First-principles data

non-crystalline Ga-Zn oxide of metal composition Ga:Zn = 1:5, Zn atom (bonded to 4 O; 2.81 Å from the defect) at interstitial H (charge +1; as a hydroxyl; nearest metals Zn at 2.4 Å, Zn at 2.5 Å, Zn at 2.6 Å, Zn at 2.8 Å and Zn at 2.8 Å) by HSE06 on r2SCAN geometries (remark: such values missed their lab check; a learned potential made the glass) => ⁶⁷Zn NQCC (C_Q) 11.7 MHz
amorphous In-Zn oxide (In:Zn = 1:5), Zn atom (bonded to 4 O; 3.43 Å from the defect) at an O vacancy holding two H (charge +2; as one H on metal and a hydroxyl; the missing O was bonded to 4 Zn; nearest metals Zn at 1.7 Å, Zn at 2.0 Å, Zn at 2.2 Å, Zn at 2.6 Å and In at 3.1 Å) by LAK on r2SCAN geometries (remark: such values missed their lab check; a learned potential made the glass; includes a lasting rearrangement of the glass) => ⁶⁷Zn NQCC (C_Q) 19.0 MHz
amorphous 1:1:4 indium-gallium-zinc oxide, Zn atom (bonded to 4 O; 3.47 Å from the defect) (the lower in coupling of 2 such) at an O vacancy (charge 0; the missing O was bonded to 2 Ga and 2 Zn; nearest metals Ga at 1.5 Å, Ga at 1.6 Å, Zn at 2.5 Å, Zn at 2.8 Å and Zn at 3.3 Å) by DFT (r2SCAN) (remark: such values missed their lab check; a learned potential made the glass; includes a lasting rearrangement of the glass) => ⁶⁷Zn NQCC (C_Q) -7.8 MHz, EFG asymmetry parameter η 0.04
non-crystalline Ga-Zn oxide of metal composition Ga:Zn = 1:2, Zn atom (bonded to 4 O at 1.92 to 2.10 Å) (the higher in coupling of 2 such), defect-free quenched configuration #6 by HSE06 on r2SCAN geometries (remark: such values missed their lab check; a learned potential made the glass) => ⁶⁷Zn NQCC (C_Q) 19.1 MHz
amorphous 5:1:6 indium-gallium-zinc oxide, Zn atom (bonded to 4 O at 1.93 to 2.02 Å), defect-free quenched configuration #6 by HSE06 on r2SCAN geometries (remark: such values missed their lab check; a learned potential made the glass) => ⁶⁷Zn NQCC (C_Q) 18.7 MHz
non-crystalline Ga-Zn oxide of metal composition Ga:Zn = 1:1, Zn atom (with a share of the trapped electrons; neighbours O at 1.91 and 1.99 Å; nearest metal Ga at 2.35 Å; 4.66 Å from the defect) at interstitial H (charge -1; as a hydroxyl; nearest metals Ga at 2.5 Å, Zn at 2.6 Å, Zn at 2.7 Å, Ga at 2.7 Å and Ga at 3.6 Å) by HSE06 on r2SCAN geometries (remark: such values missed their lab check; a learned potential made the glass; metals trap two of the electrons; includes a lasting rearrangement of the glass) => ⁶⁷Zn NQCC (C_Q) 40.5 MHz, EFG asymmetry parameter η 0.39
amorphous In-Ga-Zn oxide (In:Ga:Zn = 2:1:2), Zn atom (bonded to 4 O; 3.41 Å from the defect) at an O vacancy with one H 3.5 Å away (charge -1; as H on metal; the missing O was bonded to 1 In, 1 Ga and 1 Zn; the metals nearest to the vacant site are Zn at 1.7 Å, In at 1.9 Å, In at 2.4 Å, Zn at 3.3 Å and In at 3.4 Å) by LAK on r2SCAN geometries (remark: such values missed their lab check; a learned potential made the glass; it may ionize in a larger cell; metals trap two of the electrons, and in HSE06 such forms are almost never as stable as charge +1) => ⁶⁷Zn NQCC (C_Q) 22.4 MHz
non-crystalline In-Zn oxide of metal composition In:Zn = 1:3, Zn atom (bonded to 4 O; 4.00 Å from the defect) at an O vacancy (charge 0; the missing O was bonded to 2 In and 1 Zn; nearest metals In at 2.0 Å, In at 2.1 Å, Zn at 2.6 Å, Zn at 2.8 Å and Zn at 3.4 Å) by DFT (r2SCAN) (remark: such values missed their lab check; a learned potential made the glass; it may ionize in a larger cell) => ⁶⁷Zn NQCC (C_Q) 16.3 MHz, EFG asymmetry parameter η 0.50